{"compound": "amorphous oxide with a metal composition of In:Ga:Zn = 1:4:1", "system": "O atom (bonded to 2 In and 1 Ga; 3.33 Å from the defect) at an O vacancy (charge +2; the missing O was bonded to 1 In and 2 Ga; nearest metals Ga at 2.6 Å, In at 2.7 Å, Ga at 3.1 Å, Ga at 3.3 Å and Zn at 3.4 Å)", "method": "HSE06 on r²SCAN geometries", "remark": "such values missed their lab check; a learned potential made the glass; includes a lasting rearrangement of the glass", "¹⁷O C_Q [MHz]": 6.15}